{"formula": "2H-CuAlO₂", "case": "(101̄0) plane strained biaxially by -0.8%", "xc": "rigid-ion Morse (force field)", "lowest optical phonon at the zone centre (negative if imaginary) [cm⁻¹]": -99.95}
{"formula": "ordered BeTe₀.₂₅S₀.₇₅", "sg": "Pm", "xc": "r2SCAN+rVV10", "lowest optical phonon at the zone centre (negative if imaginary) [cm⁻¹]": 102.5}